| Crystal | System | Theory | Remark | net Mo gain per ALD cycle at a substrate temperature of 400 °C [atoms/nm²] |
|---|---|---|---|---|
| Mo thermal ALD on Mo(111) with MoO$_2$Cl$_2$ as the precursor and B$_2$H$_6$ as the co-reactant | doses: 10 Pa for 2 s then 100 Pa for 10 s, with 5 s purges | a mean-field microkinetic model on optB88-vdW//rev-vdW-DF2 (worse than guessing on published processes) | this model missed its lab check; a real surface may go on oxidising; saturation is unsure, as dense layers rebuild the surface; no growth of Mo, with solid B favoured; that may be false, as this functional puts deposition too far uphill | 0.00 |